Rb2IBrF2 in Cmcm
functional: DFT-PBEsol
E_f: -1.9 eV per atom

VTa4C2N3 in P3m1, #156
functional: DFT (LDA)
mean atomic volume: 10 Å3/atom

MgO in P42/mnm, #136, -1.5% uniaxial strain along [110]
functional: BLYP+D3
energy difference ΔE with respect to the unstrained lattice: 1.215 meV/atom
applied uniaxial stress (σ > 0 for tension): -1.967 GPa

In4BN4Sb in R3m, #160, at 3 GPa
functional: DFT-PBEsol
remark: doubtful
N(E) within ~0.2 eV of E_F: 0.130 states/eV per atom